Simulation summary

IrSb2O5 [Cc]; r2SCAN+rVV10 (remark: the magnetic order is undecided); magnetic moment per atom: 0.02 μB/atom
SnSe3 [Pnma]; r2SCAN+rVV10; magnetic moment per atom: 0.00 μB/atom
Ti5VCrBi [P4/mmm]; r2SCAN meta-GGA; magnetic moment per atom: 0.25 μB/atom
YFe2GeC [Cmcm]; r2SCAN meta-GGA; magnetic moment per atom: 0.00 μB/atom
SrCoPd [P2_1/m]; r2SCAN meta-GGA (remark: the magnetic order is undecided); magnetic moment per atom: 0.61 μB/atom
Ba2ThGeO6 [Fm-3m]; r2SCAN meta-GGA; magnetic moment per atom: 0.00 μB/atom
Cr2InAs3 [P-6m2]; r2SCAN+rVV10; magnetic moment per atom: 0.00 μB/atom
YTi4Mn2 [I4/mmm]; r2SCAN meta-GGA; magnetic moment per atom: 0.00 μB/atom